Cu⁺ + H⁻ ion-pair channel in gas-phase electron–CuH collisions / B2GP-PLYP-D3(BJ)//ωB97X-D3(BJ) (remark: not checked against measurements) / thermodynamic threshold energy at 0 K: 9.91 eV
disordered RuO$_2$ adlayer on Ru(0001) with surface OH coverage of 3.8 per nm² (model of native RuOx on Ru), reaction O-[C3H9Si]* + Hf(NMe2)4 → O-Hf(NMe2)3* + [C3H9Si]NMe2 (Hf(NMe2)4 = tetrakis(dimethylamido)hafnium) at a full inhibitor layer of (dimethylamino)trimethylsilane (bound by SiMe3(NMe2) + H* → SiC3H9* + C2H7N; 2.5 per nm²), 1.57 nm² supercell, gas pressure 10 Pa / transition-state theory on rev-vdW-DF2//r2SCAN+rVV10 (remark: not checked against measurements; a structure isn't fully relaxed; an upper limit; from a constrained structure, not a true saddle; its electronic state is in doubt; one patch of a glass that a learned potential made; the true top may be higher; with estimated vibrations) / log10 of the first-order rate constant for reaction of the adsorbed species, in s⁻¹, at 250 °C: -14.4
normal O site near the interface of an amorphous Al$_2$O$_3$ film on amorphous InGa$_3$Zn$_2$O$_8$, 1.2 Å into the amorphous Al2O3 from interface 1, total charge +1, reaction: O-H → H on another O, sought towards the channel's middle / r2SCAN + harmonic transition-state theory (remark: one path at one site in one model; the reactants have a lower arrangement; only H's modes are counted, with one too many at the saddle; no tunnelling; not checked against measurements) / ratio of forward rate constants for H and D, k$_f$(H)/k$_f$(D), at 125 °C: 1.3 / ratio of forward rate constants for H and D, k$_f$(H)/k$_f$(D), at 400 °C: 1.2
the Σ29 (520)[001] symmetric tilt grain boundary in fcc Rh / DFT-PBEsol (remark: the same calculation in r2SCAN missed its lab check) / grain-boundary energy, γ$_{GB}$: 1.805 J/m²
Ti substituting for Si at the coincidence interface of C54 TiSi2(001) with Si-terminated 3C-SiC(111), one antisite per 0.59 nm² of interface, 3:7 surface-cell match, rotation angle 10.7°, SiC under 1.6% and 1% in-plane strain, a shortest, c longest / DFT (r2SCAN) (remark: not checked against measurements; an idealized interface, with no sites tried inside the SiC; includes a transfer of charge that parted faces wouldn't have) / free-surface segregation energy from a substitutional site in bulk TiSi2 (negative if bound) (antisite atom on the SiC fracture surface): -0.56 eV
an isolated pair of neutral Li and Pb atoms, lowest electronic state found, spin-unrestricted / scalar-relativistic r2SCAN / N↑ − N↓ at 0.9 Å separation: 1 / N↑ − N↓ at 1 Å separation: 1 / N↑ − N↓ at 1.1 Å separation: 1 / N↑ − N↓ at 1.2 Å separation: 1 / N↑ − N↓ at 1.3 Å separation: 1 / N↑ − N↓ at 1.4 Å separation: 1
aqueous [Cu(C$_3$H$_4$N$_2$)(H$_2$O)$_5$]²⁺ ion, octahedral, doublet, ligand bound by 1 ring N, protonated at ring N; ligand, in any protonation state: pyrazole / ωB97M-V/SMD//B3LYP-D4 with no outer waters / IAO partial charge of Cu: 1.45 e / intrinsic atomic orbital charge on the pyrazole ligand: 0.15 e / mean q$_{IAO}$ per H₂O ligand: 0.08 e / net atomic charge of the most positive H from IAO population analysis: 0.442 e / spin population ρ$_s$(Cu): 0.78
aqueous conversion of [ReO3(HO2)(H2O2)(H2O)] (distorted octahedral, singlet, ligand bound by 1 O and 1 OH, protonated at O ×2 and coordinated O) to [ReO2(HO2)(O2)] (trigonal bipyramidal, singlet, ligand bound by 3 O, protonated at O), balanced by liquid water; ligand, in any protonation state: peroxide / r2SCAN-D4/SMD//B3LYP-D4 with no outer waters (remark: not checked against measurements) / standard Gibbs free energy change at 25 °C: -19.8 kJ/mol
monoclinic hafnia in P2$_1$/c, #14, complex formed by N incorporated on the O sublattice and N incorporated on the O sublattice (N$_{O}$–N$_{O}$), charge +2, spin 1, on the O site with 3 Hf at a mean 2.08 Å and the O site with 3 Hf at a mean 2.08 Å, about C1 symmetry, nucleus: Hf with 6 O at 2.03 to 2.27 Å and 1 N at 2.33 Å, 3.11 Å from the atom with the most spin, mean of 2 alike / hybrid DFT (HSE06) (remark: the isotropic part lacks core polarization) / A$_{iso}$(¹⁷⁷Hf): 33.6 MHz / ¹⁷⁷Hf anisotropic hyperfine parameter b (A∥ = a + 2b): 3.15 MHz
clean Ru(0001) surface, C atom (in C2H6Pt; bonded to 3 H and Pt; one of 2 alike) of reacted Pt(MeCp)Me3 (split into C2H6Pt (on Ru), C6H7 (on Ru) and CH3 (on Ru)), at a coverage of 0.99/nm² / RPBE ΔSCF on r2SCAN+rVV10 geometries (remark: its lab check passed, but had no case like this; other products may be lower) / Fermi-referenced C 1s XPS binding energy calibrated to a single measured peak: 283.39 eV
Σ55 (756)[11-2] symmetric tilt grain boundary in fcc Al / DFT (r2SCAN) (remark: not checked against measurements) / work of separation of the interface: 1.46 J/m²
CH$_3$CH$_2$C* → CH$_3$CHC* + H* on the N-terminated ε-TaN(10$\bar{1}$1) surface / rev-vdW-DF2 (remark: not checked against measurements) / surface reaction energy ΔE, each adsorbate in its own cell: -0.44 eV